Calculated properties

InSnNb2S4 [R-3m] by r2SCAN+rVV10 => net magnetic moment μ 0.0 μ_B/atom
rhombohedral VW6O12 [R-3] by r²SCAN (remark: the magnetic order is undecided) => net magnetic moment μ 0.0 μ_B/atom
orthorhombic Cs2CrO4 [Pnma] by r²SCAN => mass per unit volume 4.25 g/cm3, energy relative to competing phases -203 meV/atom, cohesion energy 4.48 eV atom⁻¹ [measured: density = 4.237 g/cm³]
orthorhombic Nd6Zn5 [Immm] by r2SCAN+rVV10 => volume 26 Å^3/atom
Ga2Te3 [Pnnm] by r2SCAN+rVV10 => net magnetic moment μ 0.0 μ_B/atom
CuAlSi2P4 [I-4] by HSE06 with spin-orbit coupling where it matters, averaged at 300 K, over all directions => direction-averaged hole mass from HSE06 0.53 m0
cubic Sr2HfSiO6 [Fm-3m] by DD-RSH-CAM with spin-orbit coupling => calculated VBM–CBM gap 7.3 eV
triclinic Bi4O7 [P-1] by r2SCAN+D4 => mass per unit volume 9.27 g/cm3, energy relative to competing phases -11 meV/atom
FeRuGa6 [Cmmm], (021) surface, no spin by r²SCAN => work function 4.3 eV
monoclinic Cu9Mg2GaSn4Te16 [P2] by r2SCAN+rVV10 => volume 29 Å^3/atom
orthorhombic MgRhCd [Cmcm] by LDA => volume 16 Å^3/atom
Pd9Ge2Si2Te4 [Cm], (001) surface, slab: large by BEEF-vdW, on RPBE's structures => adsorption energy ΔE_H calculated with the BEEF-vdW functional 0.23 eV, adsorption energy ΔE_S calculated with the BEEF-vdW functional -0.03 eV, E_ads(H) − E_ads(S) (BEEF-vdW) 0.26 eV
hexagonal Pb2Sc5Hf2N6 [P6_3/mmc] by r²SCAN => net magnetic moment μ 0.0 μ_B/atom
rhombohedral ThHfC2 [R-3m] by r²SCAN => net magnetic moment μ 0.0 μ_B/atom
hexagonal In4Se3S(11-20) surface [P6_3mc] by r2SCAN+rVV10 => surface energy γ 0.8 J/m2
Mg9Mo3O16 [P2] by r2SCAN+U => enthalpy of formation -2.6 eV atom⁻¹